First-principles data

When the (11-21) surface plane of Hf6ON2 (space group P-31m, no. 162) is calculated with r2SCAN, the workfunction is 3.85 eV.
When the (10-12) surface of Zr5As3O (space group P63/mcm) is calculated with PBEsol, the workfunction is 3.51 eV.
When the (101) surface plane of SrScHf2N4 (space group C2/m, no. 12) is calculated with r2SCAN, the workfunction is 1.67 eV.
When the (114) surface plane of RhPd3In3Ga (space group P4/nmm, no. 129) is calculated with r2SCAN, the workfunction is 4.62 eV.
We ran r2SCAN on the (10-11) surface of Ti2GaO (space group P63/mmc) and found that its workfunction is 3.72 eV.
When the (110) surface of PdIn (space group Pm-3m) is calculated with r2SCAN, the workfunction is 4.55 eV.
When the (312) surface plane of Sr3CuZn2Si3 (space group Cmcm, no. 63) is calculated with LDA, the workfunction is 3.59 eV.
We ran r2SCAN on the (211) surface plane of MgAu2 (space group I4/mmm, no. 139) and found that its workfunction is 4.10 eV.
We ran r2SCAN on the (001) surface plane of YCo2Si2 (space group I4/mmm, no. 139) (non-spin-polarized) and found that its workfunction is 2.71 eV.
We ran RPBE on the (010) surface plane of NiIn3 (space group Cm, no. 8) (non-spin-polarized) and found that its workfunction is 3.98 eV.
We ran r2SCAN on the (10-10) surface of Ti2BP (space group P63/mmc) and found that its workfunction is 4.88 eV.
When the (0001) surface plane of KTh2Ga2Ge2N2 (space group R-3m, no. 166) is calculated with r2SCAN+rVV10, the workfunction is 1.99 eV.
We ran r2SCAN on the (111) surface plane of W2NiRu (space group P4/mmm, no. 123) (non-spin-polarized) and found that its workfunction is 5.19 eV.
When the (103) surface plane of TmRh2Ge2 (space group I4/mmm, no. 139) is calculated with r2SCAN, the workfunction is 4.43 eV.
We ran r2SCAN on the (0001) surface plane of Ta3C2 (space group P-3m1, no. 164) and found that its workfunction is 4.91 eV.
When the (11-22) surface plane of Zr5Bi3 (space group P6_3/mcm, no. 193) is calculated with r2SCAN+rVV10, the workfunction is 3.70 eV.
We ran r2SCAN on the (0001) surface plane of Hf2Tl2N (space group P-3m1, no. 164) and found that its workfunction is 4.42 eV.
When the (131) surface plane of MgHf2Ti3N6 (space group C2/m, no. 12) is calculated with r2SCAN, the workfunction is 2.38 eV.
We ran PBEsol on the (001) surface plane of LaTi3TaN5 (space group Pmmn, no. 59) and found that its workfunction is 1.65 eV.
When the (0001) surface of CuSbTe (space group P-3m1) is calculated with r2SCAN, the workfunction is 5.47 eV.
We ran r2SCAN on the (31-3) surface plane of ScTiNiSi2 (space group C2/m, no. 12) (non-spin-polarized) and found that its workfunction is 4.00 eV.
We ran r2SCAN on the (211) surface plane of osmium monosilicide (space group Pm-3m, no. 221) and found that its workfunction is 4.99 eV.
When the (010) surface plane of La4Pt9Ga24 (space group C2/m, no. 12) is calculated with r2SCAN, the workfunction is 3.90 eV.
We ran r2SCAN on the (110) surface plane of Zr3AlGe2Si3 (space group Cmcm, no. 63) and found that its workfunction is 4.11 eV.